First-principles data

O2 Si1 [P3₁21, No. 152], α-quartz type, under purely uniaxial tensile stress along [0001] by DFT-r2SCAN -> transverse strain (perpendicular to the load and to [2-1-10], at 27.5% tensile strain) -6.7 %, transverse strain (perpendicular to the load and to [2-1-10], at 30% tensile strain) -7.5 %, transverse strain (perpendicular to the load and to [2-1-10], at 32.5% tensile strain) -8.2 %, transverse strain (perpendicular to the load and to [2-1-10], at 35% tensile strain) -8.9 %, transverse strain (perpendicular to the load and to [2-1-10], at 37.5% tensile strain) -9.5 %, transverse strain (perpendicular to the load and to [2-1-10], at 40% tensile strain) -10.1 %
W [Im3̄m, No. 229], [100] compression with full transverse and shear relaxation by DFT-r2SCAN -> transverse strain (perpendicular to the load and to [010], at 0.8% compressive strain) 0.2 %, transverse strain (perpendicular to the load and to [010], at 2% compressive strain) 0.5 %, transverse strain (perpendicular to the load and to [010], at 4% compressive strain) 1.1 %, transverse strain (perpendicular to the load and to [010], at 6% compressive strain) 1.8 %, transverse strain (perpendicular to the load and to [010], at 8% compressive strain) 2.5 %, transverse strain (perpendicular to the load and to [010], at 10% compressive strain) 3.4 %
C1 Si1 [P6₃mc, No. 186], polytype 4H, tensile axis [21̄1̄0], other σij = 0 by DFT-r2SCAN -> transverse strain (perpendicular to the load and to [0001], at 1% tensile strain) -0.2 %, transverse strain (perpendicular to the load and to [0001], at 2.5% tensile strain) -0.5 %, transverse strain (perpendicular to the load and to [0001], at 5% tensile strain) -1.0 %, transverse strain (perpendicular to the load and to [0001], at 7.5% tensile strain) -1.5 %, transverse strain (perpendicular to the load and to [0001], at 10% tensile strain) -2.1 %, transverse strain (perpendicular to the load and to [0001], at 12.5% tensile strain) -2.6 %
Mo [Im3̄m, No. 229], relaxed [100] tensile loading at a fixed hydrostatic pressure of 8 GPa, with the pressurized crystal as the stress and strain reference by DFT-r2SCAN -> transverse strain (along [010], at 15% tensile strain) -4.3 %
Al1 Ni1 [Pm3̄m, No. 221], relaxed [100] tensile loading at a fixed hydrostatic pressure of 4 GPa, with the pressurized crystal as the stress and strain reference by DFT-r2SCAN (remark: past the first instability in r2SCAN) -> transverse strain (perpendicular to the load and to [010], at 40% tensile strain) -10.8 %, transverse strain (perpendicular to the load and to [010], at 42.5% tensile strain) -11.0 %, transverse strain (perpendicular to the load and to [010], at 45% tensile strain) -11.2 %, transverse strain (perpendicular to the load and to [010], at 47.5% tensile strain) -11.3 %, transverse strain (perpendicular to the load and to [010], at 50% tensile strain) -11.4 %, transverse strain (perpendicular to the load and to [010], at 52.5% tensile strain) -11.6 %
TiSi2 [Fddd], C54 structure, axes b < a < c, in tension along [001], other stresses relaxed by DFT-r2SCAN -> transverse strain (perpendicular to the load and to [100], at 1% tensile strain) -0.2 %, transverse strain (perpendicular to the load and to [100], at 2.5% tensile strain) -0.6 %, transverse strain (perpendicular to the load and to [100], at 5% tensile strain) -1.1 %, transverse strain (perpendicular to the load and to [100], at 7.5% tensile strain) -1.5 %
MgO [Fm-3m], in tension along [100], other stresses relaxed by DFT-r2SCAN (remark: past the first instability in r2SCAN) -> transverse strain (perpendicular to the load and to [010], at 12.5% tensile strain) -2.2 %, transverse strain (perpendicular to the load and to [010], at 15% tensile strain) -2.5 %, transverse strain (perpendicular to the load and to [010], at 17.5% tensile strain) -2.8 %, transverse strain (perpendicular to the load and to [010], at 20% tensile strain) -3.1 %, transverse strain (perpendicular to the load and to [010], at 22.5% tensile strain) -3.4 %
C [Fd3̄m, No. 227], [100] compression with full transverse and shear relaxation by DFT-r2SCAN -> transverse strain (perpendicular to the load and to [010], at 24% compressive strain) 7.3 %, transverse strain (perpendicular to the load and to [010], at 26% compressive strain) 8.6 %, transverse strain (perpendicular to the load and to [010], at 28% compressive strain) 10.0 %, transverse strain (perpendicular to the load and to [010], at 30% compressive strain) 11.5 %
Ru [P6₃/mmc, No. 194], [0001] compression with full transverse and shear relaxation by DFT-r2SCAN -> transverse strain (perpendicular to the load and to [2-1-10], at 12% compressive strain) 5.3 %, transverse strain (perpendicular to the load and to [2-1-10], at 14% compressive strain) 7.0 %, transverse strain (perpendicular to the load and to [2-1-10], at 16% compressive strain) 9.1 %, transverse strain (perpendicular to the load and to [2-1-10], at 18% compressive strain) 12.3 %
Si2 W1 [I4/mmm, No. 139], C11b crystal, compressed along [110], cell otherwise free to relax by DFT-r2SCAN -> transverse strain (along [001], at 12% compressive strain) 3.7 %, transverse strain (along [001], at 14% compressive strain) 4.9 %
Rh [Fm3̄m, No. 225], relaxed [100] tensile loading at a fixed hydrostatic pressure of 8 GPa, with the pressurized crystal as the stress and strain reference by DFT-r2SCAN (remark: run without spin, though a magnetic state lies lower at the highest stress; past the first instability in r2SCAN) -> transverse strain (along [010], at 12.5% tensile strain) -3.1 %, transverse strain (along [010], at 15% tensile strain) -3.7 %, transverse strain (along [010], at 17.5% tensile strain) -4.3 %, transverse strain (along [010], at 20% tensile strain) -4.9 %, transverse strain (along [010], at 22.5% tensile strain) -5.3 %, transverse strain (along [010], at 25% tensile strain) -5.7 %
As1 Ga1 [F4̄3m, No. 216], ordered S-for-As substitution (1 per 8 As sites), neutral Ga₈As₇S supercell, space group F4̄3m, uniaxial tension along [111], all other stress components relaxed by DFT-r2SCAN -> transverse strain (perpendicular to the load and to [1-10], at 1% tensile strain) -0.2 %, transverse strain (perpendicular to the load and to [1-10], at 2.5% tensile strain) -0.6 %, transverse strain (perpendicular to the load and to [1-10], at 5% tensile strain) -1.1 %, transverse strain (perpendicular to the load and to [1-10], at 7.5% tensile strain) -1.5 %, transverse strain (perpendicular to the load and to [1-10], at 10% tensile strain) -1.8 %, transverse strain (perpendicular to the load and to [1-10], at 11.2% tensile strain) -1.9 %
In1 P1 [F4̄3m, No. 216], under uniaxial tension along [211], all other stress components relaxed by DFT-r2SCAN -> transverse strain (perpendicular to the load and to [01-1], at 1% tensile strain) -0.2 %, transverse strain (perpendicular to the load and to [01-1], at 2.5% tensile strain) -0.5 %, transverse strain (perpendicular to the load and to [01-1], at 5% tensile strain) -1.0 %, transverse strain (perpendicular to the load and to [01-1], at 7.5% tensile strain) -1.5 %, transverse strain (perpendicular to the load and to [01-1], at 10% tensile strain) -2.1 %, transverse strain (perpendicular to the load and to [01-1], at 12.5% tensile strain) -2.7 %
Ge [Fd3̄m, No. 227], relaxed [100] tensile loading at a fixed hydrostatic pressure of 4 GPa, with the pressurized crystal as the stress and strain reference by DFT-r2SCAN -> transverse strain (perpendicular to the load and to [010], at 15% tensile strain) -3.2 %, transverse strain (perpendicular to the load and to [010], at 17.5% tensile strain) -3.6 %, transverse strain (perpendicular to the load and to [010], at 20% tensile strain) -4.1 %, transverse strain (perpendicular to the load and to [010], at 22.5% tensile strain) -4.6 %, transverse strain (perpendicular to the load and to [010], at 25% tensile strain) -5.2 %, transverse strain (perpendicular to the load and to [010], at 27.5% tensile strain) -6.2 %
TiAl [P4/mmm], L10 structure, in tension along [001], other stresses relaxed by DFT-r2SCAN -> transverse strain (along [100], at 1% tensile strain) -0.3 %, transverse strain (along [100], at 2.5% tensile strain) -0.8 %, transverse strain (along [100], at 5% tensile strain) -1.5 %, transverse strain (along [100], at 7.5% tensile strain) -2.1 %, transverse strain (along [100], at 10% tensile strain) -2.8 %, transverse strain (along [100], at 12.5% tensile strain) -3.3 %
GaN [P63mc], wurtzite structure, in tension along [0001], other stresses relaxed by DFT-r2SCAN -> transverse strain (perpendicular to the load and to [2-1-10], at 13.4% tensile strain) -1.3 %, transverse strain (perpendicular to the load and to [2-1-10], at 15% tensile strain) -1.2 %, transverse strain (perpendicular to the load and to [2-1-10], at 17.5% tensile strain) -0.8 %